Simulation summary

crystal  case  functional  result
hafnon (HfSiO<sub>4</sub>)  Fe<sub>Si</sub> defect  DD-RSH-CAM  distance between Fe and its nearest neighbor O in the +2 charge state 1.71 angstrom; Δr(Fe) from the lattice site, q = +2 0.17 angstrom; distance between Fe and its nearest neighbor O in the +1 charge state 1.75 angstrom; Δr(Fe) from the lattice site, q = +1 0.25 angstrom; distance between Fe and its nearest neighbor O in the -1 charge state 1.82 angstrom; Δr(Fe) from the lattice site, q = -1 0.00 angstrom
wurtzite BeO  Fe<sub>Be</sub> defect  r2SCAN  distance between Fe and its nearest neighbor O in the +2 charge state 1.81 angstrom; Δr(Fe) from the lattice site, q = +2 0.28 angstrom; distance between Fe and its nearest neighbor O in the 0 charge state 1.89 angstrom; Δr(Fe) from the lattice site, q = 0 0.05 angstrom; distance between Fe and its nearest neighbor O in the -1 charge state 1.97 angstrom; Δr(Fe) from the lattice site, q = -1 0.02 angstrom